Computed values

- AgTaCl6 (R-3), neutral Cl interstitial, 32-atom cell: MS1 total spin moment per cell 1 μ_B, highest spin moment of any atom 0.168 μ_B
- CaPtPdGa2 (P4/nmm, tetragonal), V_Ga[0] center (5-fold site), calculated in a cell of 30 atoms: r²SCAN+D3(BJ) DOS near EF (about ±0.4 eV) 0.403 states/eV per atom
- Ca3Ga2O6(101) slab (I4/mmm, tetragonal), film thickness 7.4 Å: LDA calculated Eg (direct) 2.145 eV
- Rb2TaCl6(111) slab (Fm-3m, cubic), film thickness 11.5 Å: r2SCAN surface energy per unit area 0.09 J/m2
- Ta2NbC3(10-10) slab (P-3m1, trigonal), film thickness 10.9 Å: PBEsol surface energy per unit area 3.70 J/m2
- Ti3Pt4Si4 (C2/m), neutral Si vacancy (next to 2 Pt, 1 Si and 6 Ti), 33-atom cell, from the pure elements: PET-OMAD-S (machine-learned potential) formation enthalpy 2.65 eV
- Ir3Rh, (111)-oriented slab, approx. thickness 9 Å, Co instead of the outermost Rh: HSE06 (remark: doubtful) work function φ 5.44 eV
- WPd4Au (Pmmm): HSE06 (remark: doubtful: it includes the strain energy of another functional's geometry) formation energy -0.13 eV/atom
- TiTaMoRh (F-43m), Mn substituting for Mo, 1 in 8: PBEsol a 6.240 Å, mean dopant-site bond length (CN = 8) 2.675 Å, atomic volume change ΔΩ/Ω0 -0.820 %
- SnHgSe2 (R3m, rhombohedral), two-dimensional crystal, 1-layer: HSE06 (remark: doubtful) electron affinity χ 4.32 eV
- Ti3In (Fm-3m, cubic): r2SCAN a 6.638 Å
- LaNiSiN (P4/nmm, tetragonal): LDA DOS near EF (about ±0.4 eV) 0.463 states/eV per atom
- CaRuCuSi2 (I-4m2), (100) surface, 8.0 Å film: PBEsol DOS near EF (about ±0.2 eV) 0.629 states/eV per atom
- Ta4W5 (I4/mmm), V substituting for W (next to 8 W), 1 in 15: vdW-DF3-opt2 (remark: doubtful: it includes the strain energy of another functional's geometry) substitution energy 0.24 eV
- HfZr4C4 (I4/m): PBEsol DOS near EF (about ±0.2 eV) 0.264 states/eV per atom, Hill shear modulus 143.3 GPa, isotropic Young's modulus in the Voigt–Reuss–Hill (VRH) scheme 345.8 GPa, C11 397.0 GPa, C12 90.83 GPa, C13 86.67 GPa
- In3P2As(100) slab (C2, monoclinic), film thickness 12.6 Å: HSEsol calculated band gap 1.61 eV
- ZnTe (R-3m, rhombohedral): HSE06+D3 a 4.302 Å, cell parameter along the c axis 21.20 Å, mass density 5.660 g/cm3, mean nearest-neighbour distance 2.648 Å, avg. interlayer spacing 7.066 Å [experimental value: ZnTe (cubic, F-43m): density 5.636 g/cm³ (single crystal, 298 K)]
- BaPdSn3 (I4mm), neutral Pd-on-Sn antisite (8-fold site), 25-atom cell: HSE06 DOS near EF (about ±0.4 eV) 0.342 states/eV per atom
- Sn6Te5 (C2/m, monoclinic): PET-OMAD-S (machine-learned potential) Hill shear modulus 11.39 GPa, isotropic Young's modulus in the Voigt–Reuss–Hill (VRH) scheme 29.11 GPa, maximum zone-centre vibrational frequency of the computational cell 121.3 1/cm, Voigt-Reuss-Hill Poisson ratio ν_VRH 0.278, polycrystalline P-wave velocity 2.347 km/s, aggregate shear-wave velocity VS 1.302 km/s
- WTe2 (P-6m2, hexagonal), two-dimensional crystal, thickness of 3 layers: HSE06 calculated Eg (direct) 1.389 eV, hole effective mass (harmonic mean over directions) 0.362 m_e
- Hf3Ni4Ge2Si2 (Immm, orthorhombic): PBEsol DOS near EF (about ±0.4 eV) 0.370 states/eV per atom, Hill shear modulus 110.8 GPa, isotropic Young's modulus in the Voigt–Reuss–Hill (VRH) scheme 276.5 GPa, maximum zone-centre vibrational frequency of the computational cell 413.3 1/cm, Voigt-Reuss-Hill Poisson ratio ν_VRH 0.248, polycrystalline P-wave velocity 5.625 km/s
- Mg2Pd3Sn (P-3m1, trigonal): BEEF-vdW (remark: doubtful: it includes the strain energy of another functional's geometry) formation energy -0.67 eV/atom
- Ti3Zn3N (Fd-3m, cubic), In_Zn center (6-fold site), 1/12 substitution: LDA DOS near EF (about ±0.4 eV) 0.724 states/eV per atom
- MnAgZn (P4/nmm, tetragonal), Mn_Zn[0] center, 24-atom supercell, referenced to the pure elements: PET-OMat-S (machine-learned potential) formation enthalpy 0.58 eV